First-principles data

| compound | symmetry | case | method | distance from the Au atom to its nearest neighbour, As (charge -1) [Å] | displacement of the Au atom from the lattice site (charge -1) [Å] | distance from the Au atom to its nearest neighbour, As (charge -2) [Å] | displacement of the Au atom from the lattice site (charge -2) [Å] |
|---|---|---|---|---|---|---|---|
| ordered In0.75Al0.25As | P-43m | aluminum-site gold, an ordered alloy | r2SCAN+rVV10 | 2.51 | 0.04 | 2.51 | 0.03 |